Calculated properties

| crystal | space group | functional | remark | bulk over shear modulus | longitudinal sound speed [km/s] | transverse sound speed [km/s] | mean sound speed [km/s] | Debye temperature [K] | minimum lattice thermal conductivity [W/(m K)] |
|---|---|---|---|---|---|---|---|---|---|
| VAsTe4 | C2/m | r²SCAN+rVV10 | metallic, and in good metals electrons carry most of the heat | 2.20 | 2.83 | 1.51 | 1.68 | 165 | 0.35 |